First-principles data

1. CoAg [P-6m2], (11-20) surface, 8.1 Å film: PBE mean distance to the nearest neighbour 2.486 Å, distance between the film's outermost nuclei 7.264 Å, shortest distance between two atoms 2.251 Å
2. OsCoSb4 [P2/m], (110) surface, 11.3 Å film: LDA mean distance to the nearest neighbour 2.482 Å, distance between the film's outermost nuclei 9.442 Å, shortest distance between two atoms 2.426 Å
3. orthorhombic MoFe2B4 [Immm, orthorhombic], (001) face, slab thickness = 6.2 Å: PBEsol mean distance to the nearest neighbour 1.937 Å, distance between the film's outermost nuclei 4.547 Å, shortest distance between two atoms 1.793 Å
4. InTaS2Se2 [Pm], sheet, 2 layers: PBE+D3(BJ) mean distance to the nearest neighbour 2.523 Å, height between the outermost atoms 8.961 Å, mean spacing of the layers 5.860 Å
5. phenacite-type Ge3N4, (0001) face, slab thickness = 6.1 Å: LDA mean distance to the nearest neighbour 1.769 Å, distance between the film's outermost nuclei 5.203 Å, shortest distance between two atoms 1.720 Å
6. tetragonal RuNiAl2 [P4/mmm, tetragonal], (110) face, slab thickness = 4.2 Å: PBEsol mean distance to the nearest neighbour 2.464 Å, distance between the film's outermost nuclei 2.137 Å, shortest distance between two atoms 2.442 Å
7. Mo [Im-3m], (111) surface, 5.5 Å film: PBE mean distance to the nearest neighbour 2.526 Å, distance between the film's outermost nuclei 3.968 Å, shortest distance between two atoms 2.502 Å
8. rock-salt ScS [Fm-3m, cubic], (001) face, slab thickness = 12.9 Å: PBEsol mean distance to the nearest neighbour 2.520 Å, distance between the film's outermost nuclei 10.64 Å, shortest distance between two atoms 2.441 Å
9. rock-salt TiN, (001) face, slab thickness = 14.6 Å: LDA mean distance to the nearest neighbour 2.049 Å, distance between the film's outermost nuclei 12.62 Å, shortest distance between two atoms 1.965 Å
10. Zn4SSe3 [R3m], (11-20) surface, 3.9 Å film: PBEsol mean distance to the nearest neighbour 2.318 Å, distance between the film's outermost nuclei 2.448 Å, shortest distance between two atoms 2.238 Å
11. Ti3Cu2Al [Pmmn], (010) surface, 8.3 Å film: LDA mean distance to the nearest neighbour 2.518 Å, distance between the film's outermost nuclei 6.806 Å, shortest distance between two atoms 2.495 Å
12. ZnO, (10-10) film, about 11 Å thick, with Cu for the outermost Zn: PBE mean distance to the nearest neighbour 1.939 Å, height between the outermost atoms 9.415 Å, distance from a replaced site to the nearest atom of the rest of the film 1.859 Å
13. orthorhombic WCuAl4 [Cmme, orthorhombic], (110) face, slab thickness = 6.7 Å: PBEsol mean distance to the nearest neighbour 2.532 Å, distance between the film's outermost nuclei 4.931 Å, shortest distance between two atoms 2.476 Å
14. BeCl2 [P-3m1], sheet, 1 layer: PBE+D3(BJ) mean distance to the nearest neighbour 2.252 Å, height between the outermost atoms 2.515 Å, lattice constant a 3.235 Å
15. monoclinic SnSiO4 [Pc, monoclinic], (010) face, slab thickness = 5.3 Å: PBEsol mean distance to the nearest neighbour 1.691 Å, distance between the film's outermost nuclei 3.225 Å, shortest distance between two atoms 1.615 Å
16. orthorhombic Si2N2O [Cmc21, orthorhombic], (010) face, slab thickness = 11.0 Å: LDA mean distance to the nearest neighbour 1.647 Å, distance between the film's outermost nuclei 9.661 Å, shortest distance between two atoms 1.602 Å
17. orthorhombic InGaAlSb3 [Imm2, orthorhombic], (010) face, slab thickness = 6.7 Å: PBEsol mean distance to the nearest neighbour 2.698 Å, distance between the film's outermost nuclei 5.091 Å, shortest distance between two atoms 2.654 Å
18. TaNbP2 [Pc], (010) surface, 14.1 Å film: PBEsol mean distance to the nearest neighbour 2.475 Å, distance between the film's outermost nuclei 13.10 Å, shortest distance between two atoms 2.363 Å
19. ilmenite NiTiO3, (0001) face, slab thickness = 9.0 Å: PBEsol (remark: not the ground state) mean distance to the nearest neighbour 1.869 Å, distance between the film's outermost nuclei 6.858 Å, shortest distance between two atoms 1.795 Å
20. orthorhombic TiNb2CN2 [Imm2, orthorhombic], (010) face, slab thickness = 4.3 Å: PBEsol mean distance to the nearest neighbour 2.109 Å, distance between the film's outermost nuclei 2.383 Å, shortest distance between two atoms 2.065 Å
21. Nd2CuO4 [I4/mmm], (100) surface, 3.9 Å film: PBEsol mean distance to the nearest neighbour 2.075 Å, distance between the film's outermost nuclei 2.042 Å, shortest distance between two atoms 1.949 Å
22. orthorhombic TiTaCoAl3 [Amm2, orthorhombic], (010) face, slab thickness = 7.5 Å: PBEsol mean distance to the nearest neighbour 2.523 Å, distance between the film's outermost nuclei 5.742 Å, shortest distance between two atoms 2.355 Å
23. hexagonal YSc [P-6m2, hexagonal], (11-20) face, slab thickness = 6.9 Å: PBEsol mean distance to the nearest neighbour 3.219 Å, distance between the film's outermost nuclei 5.281 Å, shortest distance between two atoms 3.168 Å
24. cubic Li2AgGe [Fm-3m, cubic], (110) face, slab thickness = 6.6 Å: PBEsol mean distance to the nearest neighbour 2.602 Å, distance between the film's outermost nuclei 4.769 Å, shortest distance between two atoms 2.521 Å
25. ZrGe2 [Cmcm], (010) surface, 22.3 Å film: PBEsol mean distance to the nearest neighbour 2.690 Å, distance between the film's outermost nuclei 20.35 Å, shortest distance between two atoms 2.605 Å
26. trigonal SnSi3C4 [P3m1, trigonal], (11-20) face, slab thickness = 6.4 Å: PBEsol mean distance to the nearest neighbour 1.850 Å, distance between the film's outermost nuclei 5.611 Å, shortest distance between two atoms 1.760 Å
27. MnFe6 [C2/m], (100) surface, 4.4 Å film: PBEsol mean distance to the nearest neighbour 2.378 Å, distance between the film's outermost nuclei 3.598 Å, shortest distance between two atoms 2.338 Å
28. orthorhombic RuIr [Pmmn, orthorhombic], (001) face, slab thickness = 14.2 Å: PBE mean distance to the nearest neighbour 2.650 Å, distance between the film's outermost nuclei 13.17 Å, shortest distance between two atoms 2.616 Å
29. orthorhombic In2GaAsSb2 [Imm2, orthorhombic], (010) face, slab thickness = 13.3 Å: r²SCAN mean distance to the nearest neighbour 2.635 Å, distance between the film's outermost nuclei 11.49 Å, shortest distance between two atoms 2.581 Å
30. FeNiB2 [Pmc21], (010) surface, 7.8 Å film: PBEsol (remark: doubtful) mean distance to the nearest neighbour 1.913 Å, distance between the film's outermost nuclei 6.600 Å, shortest distance between two atoms 1.707 Å
31. fluorite CdF2, (110) face, slab thickness = 5.6 Å: LDA mean distance to the nearest neighbour 2.246 Å, distance between the film's outermost nuclei 3.788 Å, shortest distance between two atoms 2.229 Å
32. InAl2N3 [P3m1], (11-20) surface, 8.1 Å film: PBE mean distance to the nearest neighbour 1.901 Å, distance between the film's outermost nuclei 7.133 Å, shortest distance between two atoms 1.789 Å